Calculated properties

We ran LDA on a Pb_Te^{0} center (site 3 of 4) in monoclinic Pb5SnS2Te4 in Pm (24 atoms/cell) (remark: doubtful: the moment doesn't fit the electron count, so bands are partly filled on this k-mesh) and found that its net spin magnetic moment per cell is 1.196 μ_B and its maximum local spin moment is 0.541 μ_B. We ran PBEsol on V substituting for Ti in orthorhombic CaTiO3 in Pnma (1 in 8) and found that its net spin magnetic moment per cell is 1 μ_B and its maximum local spin moment is 0.620 μ_B. When a Zr_Ni center in Ni2SiO4 spinel (site fraction 1/16) is calculated with r2SCAN+rVV10, the net spin magnetic moment per cell is 28 μ_B and the maximum local spin moment is 1.672 μ_B. We ran PBEsol on a V_Ni^{0} center in monoclinic LaScNiS3 in P21/m (24 atoms/cell) (remark: doubtful) and found that its net spin magnetic moment per cell is 0.294 μ_B and its maximum local spin moment is 0.091 μ_B. We ran vdW-DF-cx on a H_i^{0} center in tetragonal PH4Br in P4/nmm (48 atoms/cell) and found that its net spin magnetic moment per cell is 0.999 μ_B. When a Cr_Sn center in cubic BaSnO3 (site fraction 1/8) is calculated with rMGGAC, the net spin magnetic moment per cell is 2 μ_B and the maximum local spin moment is 2.194 μ_B. We ran LDA+U on an As_O center (site 1 of 4) in monoclinic LaVO4 in P21/c (site fraction 1/16) and found that its net spin magnetic moment per cell is 1 μ_B and its maximum local spin moment is 0.304 μ_B. When In substituting for Pb in PbTi3O7 in P21/m (1 in 4) is calculated with r²SCAN (remark: doubtful), the net spin magnetic moment per cell is 1 μ_B. We ran PBEsol on a V_H^{0} center in a sheet of LiH2N (48 atoms/cell) and found that its net spin magnetic moment per cell is 1 μ_B. When a V_W^{0} center (6-fold site) in monoclinic YAgW2O8 in C2/m (24 atoms/cell) is calculated with PBEsol, the net spin magnetic moment per cell is 2 μ_B and the maximum local spin moment is 0.558 μ_B. When a Fe_Mo center in monoclinic W3MoS3Se5 in Pm (site fraction 1/4) is calculated with r²SCAN, the net spin magnetic moment per cell is 2 μ_B and the maximum local spin moment is 1.799 μ_B. When a V_As^{0} center (next to 1 Ga and 3 In) in monoclinic In6GaP4As3 in Cm (42 atoms/cell) is calculated with PBEsol (remark: doubtful: the moment doesn't fit the electron count, so bands are partly filled on this k-mesh), the net spin magnetic moment per cell is 0.871 μ_B and the maximum local spin moment is 0.077 μ_B. When tetragonal Cs4In2SeCl9 in I4/mmm (mid pair) is calculated with AM05, the net spin magnetic moment per cell is 2 μ_B and the maximum local spin moment is 0.471 μ_B. When Lu substituting for Sn (site 1 of 2) in SnS2 in R-3m (1 in 12) is calculated with r²SCAN, the net spin magnetic moment per cell is 1 μ_B and the maximum local spin moment is 0.089 μ_B. We ran r²SCAN on a Cu_i^{0} center in monoclinic MgMn2Cl6 in C2/m (36 atoms/cell) (remark: not the ground state) and found that its net spin magnetic moment per cell is 39 μ_B and its maximum local spin moment is 4.533 μ_B. We ran r²SCAN on a Pt_In center in wolframite InTaO4 in P2/c (with 12.5% platinum) and found that its net spin magnetic moment per cell is 1 μ_B and its maximum local spin moment is 0.574 μ_B. When a V_N^{0} center (site 2 of 3) in rhombohedral Al2B4N5As in R3 (48 atoms/cell) is calculated with r2SCAN+rVV10, the net spin magnetic moment per cell is 1 μ_B and the maximum local spin moment is 0.118 μ_B. When a Sb_Ge center in tetragonal BeHgGeSe4 in I-4 (site fraction 1/5) is calculated with r2SCAN+D3(BJ), the net spin magnetic moment per cell is 0.926 μ_B and the maximum local spin moment is 0.114 μ_B. When a Sc_Ba center in tetragonal BaO2 (with 12.5% scandium) is calculated with rVV10, the net spin magnetic moment per cell is 0.999 μ_B and the maximum local spin moment is 0.509 μ_B. When a Nb_Ge center in monoclinic Sr2GeO4 in P21/c (site fraction 1/4) is calculated with r²SCAN, the net spin magnetic moment per cell is 0.999 μ_B and the maximum local spin moment is 0.625 μ_B. We ran LDA (VWN) on a V_Na^{0} center in cubic NaCaCoH6 in F-43m (36 atoms/cell) and found that its net spin magnetic moment per cell is 1 μ_B and its maximum local spin moment is 0.260 μ_B. We ran PBEsol on a N_C center (3-fold site) in monoclinic ZnC4H4O4 in C2 (site fraction 1/16) and found that its net spin magnetic moment per cell is 1 μ_B and its maximum local spin moment is 0.303 μ_B. We ran r2SCAN+D3(BJ)-ATM on S substituting for Br (3-fold site) in Li2CaBr4 in C2/m (1 in 20) and found that its net spin magnetic moment per cell is 1 μ_B and its maximum local spin moment is 0.641 μ_B. When a Se_Br center in tetragonal LiBr in P42/mnm (site fraction 1/16) is calculated with BEEF-vdW, the net spin magnetic moment per cell is 0.998 μ_B and the maximum local spin moment is 0.503 μ_B.